monoclinic sodium gold chloride (NaAuCl4) in C2/c by DFT (PBEsol) (remark: doubtful) -> hole effective mass (harmonic mean over directions) 2.633 m0
hexagonal yttrium lutetium copper silicide (YLuCu2Si2) in P-6m2, in the unit cell of LuScCu2Si2 by DFT (PBEsol) -> average nearest-neighbor distance 2.519 Å, average distance from the Y site to its 12 nearest neighbors 2.940 Å
hexagonal UNi2Al3 intermetallic in P6/mmm by DFT (PBEsol) (remark: not the ground state) -> density of states within about 0.2 eV of the Fermi energy 1.187 states/eV per atom, spin polarization around the Fermi energy 57.55 %, largest on-site spin moment 1.557 μB
trigonal lithium silver yttrium selenide (Li3AgY4Se8) in P-3m1 by PET-OMAD-S (machine-learned potential) -> Hill shear modulus 24.91 GPa, modulus of elasticity (Hill average) 63.12 GPa, c11 94.43 GPa, c12 32.06 GPa, c13 18.80 GPa, c33 81.56 GPa
monoclinic ordered Al0.5Ga0.5S in Cm by rVV10 (remark: without LO-TO splitting) -> top zone-centre optical mode 414 cm-1
MgCoAl4O8 in F-43m by revTPSS (remark: doubtful: it includes the strain energy of another functional's geometry) -> formation energy per atom -2.74 eV atom⁻¹
monoclinic Ge5SiY6 in C2, in the unit cell of Zr6SiGe5 by DFT (r2SCAN) -> density of states within about 0.4 eV of the Fermi energy 0.540 states/eV per atom
trigonal Hf3Se3Te5Zr in P3m1, under an applied pressure of 4 GPa by N12-SX -> density of states within about 0.4 eV of the Fermi energy 0.162 states/eV per atom